According to RPBE//r²SCAN+rVV10, the reaction H* + H* → H2(g) (recombinative desorption) at the two atoms of one dimer (Si-H and Si-H) on otherwise unpassivated Si(001)-(2×1) (2.36 nm² simulation cell) (remark: r2SCAN+rVV10 missed its lab check on barriers) has an activation energy of 2.33 eV and an E_b,rev referenced to the adsorbed products of 0.63 eV.
At the r²SCAN+rVV10 level, the reaction Et2S → C4H9S* + H* (by C-H scission, with the H going to the surface's N; Et2S = diethyl sulfide) on clean (100) surface of TiN (1.16 nm² periodic slab model) (remark: this method missed its lab check on barriers) shows a ΔE‡ (from the adsorbed state) of 1.22 eV and a transition-state energy referenced to the reactants at infinite separation of 0.15 eV.